Task: estimate the DFT-PBEsol result for CdZn₂O₃ [R3].
Answer: density 6.162 g/cm³, mean distance to the nearest neighbour 1.998 Å, lattice constant a 5.785 Å, lattice constant c 16.25 Å and mean distance from Cd to its 4 nearest neighbours 2.162 Å